DFT results

Task: estimate the r²SCAN result for YNbSi (space group P4/nmm).
Answer: electronic density of states near the Fermi level (within about 0.2 eV) 0.989 states/eV per atom, orientationally averaged unscreened plasma frequency 3.470 eV, Drude plasma frequency for light polarized in the basal plane 3.480 eV, bare c-axis plasma frequency ωp,c 3.451 eV, direction-averaged ρλ 13.04 10⁻¹⁶ Ω m² and basal-plane ρλ 13.21 10⁻¹⁶ Ω m²

Task: estimate the PBEsol result for Ta2Nb7 (space group C2/m) (+2% (100) biaxial strain).
Answer: electronic density of states near the Fermi level (within about 0.2 eV) 1.421 states/eV per atom and mean in-plane normal stress in the tension-positive convention 2.133 GPa

Q: What does optB86b-vdW give for CaAuSb (space group P63mc) (+1.2% [1-100] uniaxial strain)?
A: The electronic density of states near the Fermi level (within about 0.2 eV) is 0.074 states/eV per atom.

Task: estimate the r²SCAN result for Mo2AuC (space group R3m).
Answer: electronic density of states near the Fermi level (within about 0.2 eV) 0.739 states/eV per atom, average Fermi velocity 3.311 10⁵ m/s, orientationally averaged unscreened plasma frequency 4.354 eV, Drude plasma frequency for light polarized in the basal plane 4.652 eV, bare c-axis plasma frequency ωp,c 3.688 eV and direction-averaged ρλ 9.961 10⁻¹⁶ Ω m²

Task: estimate the PBEsol result for KSrHf2O6 (space group P4/mmm).
Answer: electronic density of states near the Fermi level (within about 0.2 eV) 0.605 states/eV per atom

Task: estimate the mBEEF result for fluorite-type PtAl2 (space group Fm-3m) (sheared by +1.12% between the [001] and [110] axes).
Answer: electronic density of states near the Fermi level (within about 0.2 eV) 0.377 states/eV per atom, average Fermi velocity 10.32 10⁵ m/s, E(ε) − E(0) 0.401 meV atom⁻¹ and tangential stress 0.665 GPa

Q: What does TPSS give for TiNb2Mo3 (space group Cmm2) (+2.4% (100) biaxial strain)?
A: The electronic density of states near the Fermi level (within about 0.2 eV) is 1.079 states/eV per atom.

Task: estimate the r²SCAN result for BaSrZrNbO6 (space group F-43m).
Answer: electronic density of states near the Fermi level (within about 0.2 eV) 0.217 states/eV per atom